{"compound": "matlockite-type BiOCl", "method": "HSE06", "computed smallest direct gap [eV]": 4.12, "measured": "smallest direct gap = 3.5 eV (298 K, optical absorption)"}
{"compound": "PtK₂Br₆", "space_group": "P2₁/c", "method": "PBE", "crystal density [g/cm^3]": 4.18, "energy relative to competing phases [meV/atom]": -75, "cohesive energy [eV atom⁻¹]": 2.74, "measured": "PtK2Br6 (Fm-3m): density = 4.54 g/cm³"}
{"compound": "NbOBr₂", "space_group": "C2", "method": "vdW-DF3-opt2", "E_exfol [meV/Å²]": 15.3}
{"compound": "Rh₂FeO₆", "space_group": "P4₂/mnm", "method": "r2SCAN", "net magnetization [μB/atom]": 0.03}